DFT results

crystal	symmetry	functional	result
CrHfO5	Pnma, no. 62	r2SCAN+rVV10	formation energy from the elements -2.6 eV/atom
YInHfTe5	P21/m, no. 11	DFT (r2SCAN)	density 5.85 g/cm^3; E_hull (compound itself excluded from the hull) 31 meV per atom; cohesive energy 4.04 eV/atom
AlWO5	P-1	r2SCAN+rVV10	volume per atom 10 A^3/atom
Mn3AlN	Pm-3m	DFT (r2SCAN)	formation energy from the elements -0.4 eV/atom